DFT-r2SCAN predicts that Tl₂HgSnS₄ (#121) has an effective mass of electrons of 0.55 m_e.
r²SCAN+rVV10 gives Ga₂Se₃ (#160) an effective mass of electrons of 0.30 m_e.